DFT-r2SCAN gives Hf3Ru4Sb [R-3m] a reflectance (450 nm) of 51 %, a reflectance (550 nm) of 48 %, a reflectance (633 nm) of 54 % and a reflectance (650 nm) of 55 %.
DFT-r2SCAN predicts that intermetallic Zr3Au2 [P4/mmm, No. 123] has a plasma frequency of 4.00 eV, a rms Fermi velocity of 3.82 ×10⁵ m/s, a resistivity times mean free path of 13.3 ×10⁻¹⁶ Ω m², a lowest plasma frequency of 2.98 eV, a highest plasma frequency of 4.42 eV and a resistivity times mean free path along best axis of 10.7 ×10⁻¹⁶ Ω m².
r²SCAN+rVV10 gives Sn2WO5 [P21/c] a distance to the next valence band of 0.00 eV.
DFT-HSE06 gives VRbOCl4 [C2, No. 5] a theoretical least direct gap of 2.54 eV and a theoretical band gap with spin-orbit coupling of 2.54 eV.
DFT-r2SCAN predicts that Gd2Ru3Ge5 [Ibam] has a volume of 17.7 Å³ per atom.
DFT-HSE06 predicts that Cu3V4O12 [Cm] has a theoretical band gap of 0.60 eV.
DFT-r2SCAN predicts that ordered Zr0.75Ti0.25N [Pm-3m, No. 221] has a states at the Fermi level per eV per atom of its element (Zr 4d) of 0.43, a states at the Fermi level per eV per atom of its element (Ti 3d) of 1.14 and a states at the Fermi level per eV per atom of its element (N 2p) of 0.11.
DFT-r2SCAN predicts that intermetallic Sr2CaPd [Cmcm, No. 63] has a volume of 37.0 Å³ per atom.
Experiment gives BiOF (P4/nmm) a refractive index of 2.213 (zavaritskite, at 589 nm). r²SCAN shifted to the HSE06 gap+SOC gives zavaritskite (BiOF) [P4/nmm, No. 129] a refractive index at long wavelengths of 2.18, an electronic permittivity of 4.77, a refractive index at 589 nm of 2.26, a birefringence at long wavelengths of 0.111, a birefringence at 589 nm of 0.129 and a Abbe number of 20.
DFT-r2SCAN predicts that AlYTeO6 [P-31c, No. 163] has a shear modulus of 86.1 GPa, a Young's modulus of 220 GPa, a Poisson ratio of 0.28, a density of 5.28 g/cm³, a hydrostatic bulk modulus of 162 GPa and a universal anisotropy index of 0.58.
DFT-r2SCAN predicts that the lithium barium silicide Li2BaSi [Pmmn, No. 59] has a mean Bader basin volume (Li) of 4.1 Å³, a mean Bader basin volume (Ba) of 33.5 Å³ and a mean Bader basin volume (Si) of 57.2 Å³.
DFT-r2SCAN gives intermetallic Mg2TlIn [R-3m, No. 166] a states at the Fermi level per eV per atom of its element (Tl 6s) of 0.076, a states at the Fermi level per eV per atom of its element (Tl 6p) of 0.45, a states at the Fermi level per eV per atom of its element (In 5s) of 0.097 and a states at the Fermi level per eV per atom of its element (In 5p) of 0.44.
r²SCAN+rVV10 shifted to the HSE06 gap predicts that the potassium cerium silver telluride KCeAgTe3 [P2_1/m, No. 11] has a theoretical onset above band gap of 0.07 eV, an onset of direct absorption at 10 per μm of 1.55 eV, a direct absorption at 589 nm of 34 per μm and an efficiency of an ideal solar cell 0.5 μm thick by direct absorption of 21.8 %.
r²SCAN+SOC gives the calcium zirconium nitride Ca7ZrN6 [Ibam, No. 72] a r2SCAN gap with the coupling of 1.59 eV.
DFT-r2SCAN predicts that the sodium tin arsenide Na5SnAs3 [P2_1/c, No. 14] has a mean Bader basin volume (Na) of 10.7 Å³, a mean Bader basin volume (Sn) of 24.9 Å³ and a mean Bader basin volume (As) of 47.4 Å³.
DFT-r2SCAN predicts that La11Rh4Ag9 [Cmmm] has a nearest neighbours (La–Rh) of 2.84 Å, a nearest neighbours (Ag–Ag) of 3.03 Å, a nearest neighbours (Rh–Ag) of 3.05 Å and a nearest neighbours (La–Ag) of 3.21 Å.